Calculated properties

vacancy on an O site near the interface of SiO$_2$ with polar-face 4H-SiC (structure model 3), depth 3.2 Å from interface 1 into amorphous SiO$_2$, 4H-SiC Si face (0001), site bonded to 2 Si by HSE06 (remark: one site in one model; one charge is only metastable; this method missed its lab check; includes rebonding) => vertical level above valence band of 4H-SiC (charge +1 to 0) 3.27 eV, relaxation energy after the vertical transition (charge +1 to 0) 4.02 eV, mass-weighted displacement ΔQ between the charge states (+1/0) 7.0 amu^½ Å